Formula, System, Functional, Remark, Result
amorphous SiO2 surface with an OH density of 4.1 nm⁻², "benzenethiol adsorbed, 1.45 nm² supercell, gas pressure 10 Pa", transition-state theory on r2SCAN+rVV10, not checked against measurements; one patch of a glass that a learned potential made; the slab has a lower form, "log10(θ) at adsorption-desorption equilibrium for the intact molecule, 250 °C, reactions ignored -5.1"
clean Ru(0001) surface, "tetrakis(dimethylamido)hafnium adsorbed on a full inhibitor layer of ethanethiol (bound by EtSH → C2H5S* + ½ H2; 6.3 per nm²), 1.57 nm² supercell, gas pressure 10 Pa", transition-state theory on optB88-vdW//r2SCAN+rVV10, not checked against measurements; with estimated vibrations, "log10(θ) at adsorption-desorption equilibrium for the intact molecule, 250 °C, reactions ignored -8.6"
amorphous Si3N4 with 4.3 NH2 and 4.3 NH per nm², "RuO4 adsorbed on a full inhibitor layer of trichloro(propyl)silane (bound by Si(nPr)Cl3 + H* → SiC3H7Cl2* + HCl; 2.6 per nm²), 1.16 nm² cell, gas at 10 Pa", transition-state theory on HSE06-D3(BJ)//r2SCAN+rVV10, not checked against measurements; one patch of a glass that a learned potential made; the slab has a lower form; with estimated vibrations, "log10(θ) at adsorption-desorption equilibrium for the intact molecule, 250 °C, reactions ignored -8.4"
clean W(110) surface, "(tert-butylimido)tris(dimethylamido)tantalum adsorbed on a full inhibitor layer of (dimethylamino)trimethylsilane (bound by SiMe3(NMe2) → SiC5H14N* + ½ H2; 2.0 per nm²), less one molecule per cell,, 1.48 nm² supercell, gas pressure 10 Pa", transition-state theory on r2SCAN+rVV10, not checked against measurements; with estimated vibrations, "log10(θ) at adsorption-desorption equilibrium for the intact molecule, 250 °C, reactions ignored 0.0"
amorphous HfO2 with 6.7 OH per nm², "MoCl5 adsorbed on a full inhibitor layer of acetic acid (bound by AcOH + OH* → C2H3O2* + H2O; 6.7 per nm²), less one molecule per cell,, 1.19 nm² cell, gas at 10 Pa", transition-state theory on HSE06-D3(BJ)//r2SCAN+rVV10, not checked against measurements; one patch of a glass that a learned potential made; with estimated vibrations, "log10(θ) at adsorption-desorption equilibrium for the intact molecule, 400 °C, reactions ignored -4.1"
amorphous Al2O3 with 7.2 OH per nm², "tetrakis(dimethylamido)hafnium adsorbed on a full inhibitor layer of aniline (bound by aniline + OH* → C6H6N* + H2O; 4.5 per nm²), 1.11 nm² cell, gas at 10 Pa", transition-state theory on r2SCAN+rVV10, not checked against measurements; one patch of a glass that a learned potential made; the slab has a lower form; with estimated vibrations, "log10(θ) at adsorption-desorption equilibrium for the intact molecule, 250 °C, reactions ignored -9.2"
clean Co(0001) surface, "butanethiol adsorbed, 0.84 nm² supercell, gas pressure 10 Pa", transition-state theory on optB88-vdW//r2SCAN+rVV10, not checked against measurements, "log10(θ) at adsorption-desorption equilibrium for the intact molecule, 250 °C, reactions ignored -0.9"
bare Cu(111), "TiBr4 adsorbed, 0.88 nm² cell, gas at 10 Pa", transition-state theory on r2SCAN+rVV10, -, "log10(θ) at adsorption-desorption equilibrium for the intact molecule, 250 °C, reactions ignored 0.0"
"TiN (100), bare", "MoOCl4 adsorbed on a full inhibitor layer of aniline (bound by aniline → C6H6N* + ½ H2; 4.5 per nm²), less one molecule per cell,, 1.78 nm² supercell, gas pressure 10 Pa", transition-state theory on optB88-vdW//r2SCAN+rVV10, not checked against measurements; with estimated vibrations, "log10(θ) at adsorption-desorption equilibrium for the intact molecule, 400 °C, reactions ignored 0.0"
clean Mo(110) surface, "tricarbonyl(cycloheptatriene)molybdenum adsorbed on a full inhibitor layer of acetylacetone (enol) (bound by Hacac → C5H7O2* + ½ H2; 3.3 per nm²), 1.54 nm² supercell, gas pressure 10 Pa", transition-state theory on rev-vdW-DF2//r2SCAN+rVV10, not checked against measurements; with estimated vibrations, "log10(θ) at adsorption-desorption equilibrium for the intact molecule, 250 °C, reactions ignored -9.3"